Computed values

| formula | space group | functional | enthalpy of formation [eV/atom] |
|---|---|---|---|
| tetragonal Cs₂Pb₃Te₃Cl₂ | I4/mmm | r²SCAN+rVV10 | -1.2 |